First-principles data

| Formula | Symmetry | Method | Calculated density [g/cm³] | Formation energy ΔEcp relative to the most competing phases [meV/atom] | Crystal binding energy relative to isolated atoms [eV per atom] |
|---|---|---|---|---|---|
| FeKSe₂ | P2₁/c | r2SCAN | 3.69 | 26 | 3.55 |